Within r2SCAN+rVV10, the reaction Mo(C6H6)2 → C12H11Mo* + H* (by C-H scission) at a full inhibitor layer of bis(dimethylamino)dimethylsilane (bound by SiMe2(NMe2)2 → SiC6H17N2* + ½ H2; 2.0 per nm²) on Mo (110), bare (cell footprint 1.54 nm²) (remark: an unconfirmed saddle; the inhibitors move aside, over an unknown barrier) is found to have a reacting C···H separation at the transition state of 1.44 Å, a reacting H···Mo separation at the transition state of 1.84 Å and a reacting C···Mo separation at the transition state of 2.27 Å.

Ge on Si's site next to a vacancy of Si in 4H-SiC [P63mc] (in the lowest form on its migration path) was studied in HSE06 hybrid DFT (remark: a rival form or path lies close; the pair may not be bound; not checked against measurements), where its relaxation volume of the defect with charge 0 equals -6.2 Å^3.